DFT results

When a pair made of an O vacancy and a Zr-on-Hf substitution in m-HfO2 (charge -1, spin 1/2, on the O site with 4 Hf at a mean 2.20 Å, about C1 symmetry, nucleus: Hf with 6 O at 2.02 to 2.28 Å, 3.28 Å from the atom with the most spin) is calculated with r²SCAN on HSE06 geometries, the site spin magnetisation (Voronoi-cell integration) is 0.063 electrons.